crystal & space group & system & theory & remark & result \\
\hline
NiFeMn & I4mm & - & MEAM (force field) & without LO-TO splitting & top zone-centre optical mode 245 cm⁻¹ \\
Cu3Al & P21/m & Zn substituting for Al, 25% Zn & r2SCAN+D4 & - & density of states within about 0.4 eV of the Fermi energy 0.259 states/eV per atom \\
ordered Hg₀.₂₅Zn₀.₇₅S & Pm & Sb_S (site 3 of 4), under +2% of biaxial strain in the (010) plane ({11-20} on the underlying hexagonal axes), 1 in 16 & PET-OMat-S (machine-learned potential) & - & ΔE_sub 2.6 eV \\
lanthanum ferrite & R3̄c & Cd_La, 12.5% Cd & DFT (PBEsol) & - & unit cell dimension a 5.419 Å; cell length c 13.07 Å; ⟨dNN⟩ (dopant site, 9-fold coordination) 2.623 Å; relative variation of the volume per atom -0.958 % \\
In₂AlP₂As & Cm & - & HSE06 hybrid DFT & - & calculated band gap Eg 1.9 eV \\
scheelite-type zirconium silicate & - & neutral Si_Zr, 24-atom cell, from the pure elements & r2SCAN meta-GGA & doubtful: it includes the strain energy of another functional's geometry & formation energy 6.9 eV \\
scandium nitride & - & film with its surfaces parallel to the (001) planes, about 14 Å thick & DFT (PBE) & - & unit cell dimension a 3.195 Å; mean distance to the closest neighbouring atom 2.209 Å; thickness excluding van der Waals radii 11.16 Å \\
ThPd & Pnma & Pt substituting for Pd, 1 in 16 & r2SCAN meta-GGA & - & ΔE_sub -1.1 eV \\